Simulation summary

| Formula | System | Theory | Remark | yi at T_sat(1 Torr) |
|---|---|---|---|---|
| gaseous Zr2(C8H13O3)2(OiPr)6 in the saturated vapor over solid Zr2(C8H13O3)2(OiPr)6 (C8H13O3 has SMILES CC([O-])=CC(=O)OC(C)(C)C) | P-1 molecular crystal with 2 formula units in the primitive unit cell | PBE0-D4//rev-vdW-DF2 | the same calculation in rev-vdW-DF2 missed its lab check on differences between like compounds; melting and decomposition are ignored; this method overstates metal-organics' vapor pressures, on average over tenfold; a very soft mode may overstate the entropy and pressure | 0.49 |
| gaseous Zn4(C5H9O)4(Et)4 in the saturated vapor over solid Zn4(C5H9O)4(Et)4 (C5H9O has SMILES [O-]CC1CCC1) | molecular crystal, space group I41/a, 2 formula units per primitive cell | rev-vdW-DF2 | this method missed its lab check on differences between like compounds; melting and decomposition are ignored; this method overstates metal-organics' vapor pressures, on average over tenfold; this functional's sublimation energies depend on the pseudopotentials | 0.63 |
| gaseous BiBr3 in the saturated vapor over solid BiBr3 | layered form in space group C2/m, primitive cell containing 2 formula units | PBE0-D4//rev-vdW-DF2 | the same calculation in rev-vdW-DF2 missed its lab check on differences between like compounds; melting and decomposition are ignored | 1 |
| gaseous Cd2(C12H28NP2Se2)2(Me)2 in the saturated vapor over solid Cd2(C12H28NP2Se2)2(Me)2 (C12H28NP2Se2 has SMILES CC(C)P(=[Se])(N=P([Se-])(C(C)C)C(C)C)C(C)C) | crystal of discrete molecules packed in P-1, 1 f.u. in the primitive cell | r²SCAN+rVV10//rev-vdW-DF2 | the same calculation in rev-vdW-DF2 missed its lab check on differences between like compounds; melting and decomposition are ignored | 1.6e-07 |